Computed values

At the DFT-HSE06 level, Sn$_3$AlC$_3$N (space group #6) shows a ⟨d$_{NN}$⟩ (Al site, 4-fold coordination) of 2.037 Å.